Computed values

C8H9BF5NS in P-1; r²SCAN+rVV10; mean Bader charge on carbon atoms: 0.45 e; mean Bader charge on hydrogen atoms: -0.05 e; mean Bader charge on boron atoms: 1.92 e; mean Bader charge on nitrogen atoms: -1.27 e; mean Bader charge on sulfur atoms: -0.41 e; mean Bader charge on fluorine atoms: -0.67 e
TiLiO2 in P-1; r²SCAN+U; mean Bader charge on lithium atoms: 0.91 e; mean Bader charge on titanium atoms: 1.99 e; mean Bader charge on oxygen atoms: -1.45 e
Ca2SiO3Cl2 in I4/m; DFT (r2SCAN); mean Bader charge on calcium atoms: 1.64 e; mean Bader charge on silicon atoms: 3.33 e; mean Bader charge on oxygen atoms: -1.66 e; mean Bader charge on chlorine atoms: -0.82 e
Cu5RhZr6 in Cmmm; DFT (r2SCAN); mean Bader charge on zirconium atoms: 1.33 e; mean Bader charge on rhodium atoms: -1.93 e; mean Bader charge on copper atoms: -1.21 e
CrUSe3 in Pnma; DFT (r2SCAN); mean Bader charge on chromium atoms: 1.17 e; mean Bader charge on uranium atoms: 1.94 e; mean Bader charge on selenium atoms: -1.04 e
Bi2CaS2F4 in I4/mmm; DFT (r2SCAN); mean Bader charge on calcium atoms: 1.70 e; mean Bader charge on bismuth atoms: 1.75 e; mean Bader charge on sulfur atoms: -0.96 e; mean Bader charge on fluorine atoms: -0.82 e
Ta2Cu3K3S8 in C2/c; r²SCAN+rVV10; mean Bader charge on potassium atoms: 0.85 e; mean Bader charge on copper atoms: 0.46 e; mean Bader charge on tantalum atoms: 1.95 e; mean Bader charge on sulfur atoms: -0.98 e
Cu3TlS2 in C2/m; DFT (r2SCAN); mean Bader charge on thallium atoms: 0.61 e; mean Bader charge on copper atoms: 0.40 e; mean Bader charge on sulfur atoms: -0.90 e
ScLiNa2Cl6 in R3; DFT (r2SCAN); mean Bader charge on sodium atoms: 0.89 e; mean Bader charge on lithium atoms: 0.92 e; mean Bader charge on scandium atoms: 2.03 e; mean Bader charge on chlorine atoms: -0.79 e
Mg2Pd2Ga in C2/c; DFT (r2SCAN); mean Bader charge on magnesium atoms: 1.57 e; mean Bader charge on palladium atoms: -1.50 e; mean Bader charge on gallium atoms: -0.14 e
Sr3Ni2Al7 in R-3m; DFT (r2SCAN); mean Bader charge on strontium atoms: 1.23 e; mean Bader charge on nickel atoms: -2.40 e; mean Bader charge on aluminum atoms: 0.16 e
AuMgNaTe2 in P2/c; r²SCAN+rVV10; mean Bader charge on sodium atoms: 0.86 e; mean Bader charge on magnesium atoms: 1.64 e; mean Bader charge on gold atoms: -0.53 e; mean Bader charge on tellurium atoms: -0.98 e
ScKSiS4 in P2_1; DFT (r2SCAN); mean Bader charge on potassium atoms: 0.86 e; mean Bader charge on scandium atoms: 1.90 e; mean Bader charge on silicon atoms: 2.73 e; mean Bader charge on sulfur atoms: -1.37 e
Bi6Y5Sr in C2/m; r²SCAN+rVV10; mean Bader charge on strontium atoms: 1.36 e; mean Bader charge on yttrium atoms: 1.70 e; mean Bader charge on bismuth atoms: -1.65 e
Ag2BaGeSe2S2 in C2; r²SCAN+rVV10; mean Bader charge on silver atoms: 0.33 e; mean Bader charge on barium atoms: 1.51 e; mean Bader charge on germanium atoms: 1.24 e; mean Bader charge on selenium atoms: -0.78 e; mean Bader charge on sulfur atoms: -0.93 e
Ag6MnF12 in R-3; r²SCAN+U; mean Bader charge on silver atoms: 0.99 e; mean Bader charge on manganese atoms: 2.23 e; mean Bader charge on fluorine atoms: -0.68 e
NbCrCo in Imma; DFT (r2SCAN); mean Bader charge on niobium atoms: 0.85 e; mean Bader charge on chromium atoms: 0.01 e; mean Bader charge on cobalt atoms: -0.85 e
Rb2V3O8 in P4bm; r²SCAN+U; mean Bader charge on rubidium atoms: 0.90 e; mean Bader charge on vanadium atoms: 2.22 e; mean Bader charge on oxygen atoms: -1.06 e
Ca2Pd3CuSi4 in P-4m2; DFT (r2SCAN); mean Bader charge on calcium atoms: 1.41 e; mean Bader charge on palladium atoms: -1.17 e; mean Bader charge on copper atoms: -0.23 e; mean Bader charge on silicon atoms: 0.23 e
Li4SrYb2P4 in Immm; DFT (r2SCAN); mean Bader charge on lithium atoms: 0.85 e; mean Bader charge on strontium atoms: 1.36 e; mean Bader charge on ytterbium atoms: 1.43 e; mean Bader charge on phosphorus atoms: -1.91 e
Bi2AcRb3S6 in C2/m; r²SCAN+rVV10; mean Bader charge on rubidium atoms: 0.80 e; mean Bader charge on bismuth atoms: 1.37 e; mean Bader charge on actinium atoms: 2.06 e; mean Bader charge on sulfur atoms: -1.20 e
Ru3CrTi4 in P4/mmm; DFT (r2SCAN); mean Bader charge on titanium atoms: 1.32 e; mean Bader charge on chromium atoms: -0.78 e; mean Bader charge on ruthenium atoms: -1.50 e
La2IrPt3As4 in P-4m2; DFT (r2SCAN); mean Bader charge on lanthanum atoms: 1.66 e; mean Bader charge on iridium atoms: -0.67 e; mean Bader charge on platinum atoms: -0.78 e; mean Bader charge on arsenic atoms: -0.07 e
C13H15ClO7 in P1; r²SCAN+rVV10; mean Bader charge on carbon atoms: 0.38 e; mean Bader charge on hydrogen atoms: 0.25 e; mean Bader charge on oxygen atoms: -1.21 e; mean Bader charge on chlorine atoms: -0.32 e